Computed values

[B3LYP-D4/C-PCM with no outer waters] aqueous [Zn(CH2N5)(H2O)5]⁺, octahedral, singlet, ligand bound by 1 ring N; ligand, in any protonation state: 5-aminotetrazolate: bond distance between the zinc centre and the N donor in the ligand ring = 2.068 Å, r_min(Zn–O_water) = 2.122 Å, longest Zn–OH2 bond length = 2.182 Å
[B3LYP-D4/C-PCM with no outer waters] [Zn(C6H5N3)(H2O)5]2+ cation in aqueous media, octahedral, singlet, ligand bound by 1 ring N, protonated at ring N; ligand, in any protonation state: benzotriazole: bond distance between the zinc centre and the N donor in the ligand ring = 2.087 Å, r_min(Zn–O_water) = 2.139 Å, longest Zn–OH2 bond length = 2.160 Å